First-principles data

crystal & system & method & remark & d(Si–F) between the attacked and leaving atoms [angstrom] & Si–H attack distance (target atom to the attacking atom of the molecule) [angstrom] & distance between the attacking H of the molecule and the transferred H [angstrom] & separation between the departing fluorine and the hydrogen being transferred [angstrom] \\
\hline
fluorosilicate glass (SiOF) with 7% F (modelled as Si36F8O68) & reaction Si-F + H2 → Si-H + HF of one molecule with one Si-F bond, at one 1.58 Å bond picked as typical, with the attacked Si bonded to F at 1.58, O at 1.61, O at 1.61 and O at 1.61 Å, and the leaving F to 1 Si, with the molecule beside it, before it reacts & r2SCAN+rVV10 & the glass is a bond-switching model & 1.58 & 3.77 & 0.75 & 3.43 \\